DFT-LDA gives Fe3RuAl12 (Amm2, No. 38) (remark: doubtful: it includes the strain energy of another functional's geometry) an alloy formation enthalpy from the P42/mnm parent compounds FeAl3 and RuAl3 of 4.024 meV per atom.